Computed values

Within MACE-MPA-0 (machine-learned potential), the (010) surface plane of BaPSe₃ [No. 14] (slab thickness = 4.1 Å) is found to have a surface energy per unit area of 0.34 J/m^2.

Neutral P on the As site (P_As) (site 2 of 3) in ordered InP₀.₁₂₅As₀.₈₇₅ [No. 121] (32-atom simulation cell) was studied in DFT-PBEsol, where its mean outward NN displacement Δr around the defect equals -0.062 Å and its maximum atomic displacement in the host lattice equals 0.066 Å.

The (11-20) surface of ScTlS2 [P63/mmc] (5.7 Å film) was studied in DFT-r2SCAN (remark: doubtful: it includes the strain energy of another functional's geometry), where its surface energy per unit area equals 0.69 J/m^2.

Within DFT (LDA), a two-dimensional crystal of chromium oxybromide [No. 59] (thickness of 2 layers) is found to have an IP of 5.29 eV.